Simulation summary

When monoclinic Ag₇Pb₃ (No. 12) (at 7.5 GPa) is calculated with EAM (force field), the V/N is 19.2 Å³ per atom.

We ran PET-OMat-S (machine-learned potential) on In3GaAsSb3 (R3m) (+0.8% biaxial strain in the (10-10) plane) and found that its V/N is 33.5 Å³ per atom.